Calculated properties

InF3(01-12), top In atom (originally bonded to 6 F) carrying 3 OH (the surface has 3 F fewer), 1.17 nm² cell by r²SCAN+rVV10 → atoms-in-molecules (AIM) Bader charge of In 2.12 e, Σq_Bader over the ligands -1.85 e, distance the In atom is displaced outwards -0.04 Å, shortest bond length between the In atom and the surface 2.12 Å, number of bonds still linking the In atom to the surface 3